| Formula | Space group | Method | Volume-normalized absorption cross section of a small nanosphere in water (400–700 nm) [μm²/μm³] | Volume-normalized absorption cross section of a small nanosphere in water (700–1350 nm) [μm²/μm³] |
|---|---|---|---|---|
| Ba₄SrTa₃O₁₂ | Im3̄m | r2SCAN | 0.75 | 3.1 |
| La2PtAl | Amm2 | r2SCAN | 23 | 5.5 |
| Hf₆IrSn | R3̄ | r2SCAN | 14 | 4.7 |
| Ba₂Pt₄InGa₃ | P4̄m2 | r2SCAN | 26 | 5.7 |
| LaNi₂Ge | R3̄m | r2SCAN | 22 | 5.6 |
| MnPdAu₂ | P4/mmm | r2SCAN | 15 | 4.4 |
| Sc3Ru3GeP2 | P-62m | r2SCAN | 11 | 5.2 |
| ZrTi4In | Cmmm | r2SCAN | 14 | 4.0 |
| HfOsSi | P6̄2m | r2SCAN | 10 | 6.0 |
| Sc₆BiP₂Se₃ | C2/m | r2SCAN | 14 | 12 |
| BaFe₂Ga₉ | P6/mmm | r2SCAN | 9.0 | 2.8 |
| Co4ZnGa5 | P4/mmm | r2SCAN | 14 | 5.0 |
| BaCa₂LaIr | P4/mmm | r2SCAN | 26 | 8.1 |
| Sr₅InGa₅ | P6̄m2 | r2SCAN | 20 | 5.8 |
| NbIrB3 | Cmcm | r2SCAN | 12 | 4.5 |
| Ni₉CuGa₂ | P4/mmm | r2SCAN | 18 | 3.5 |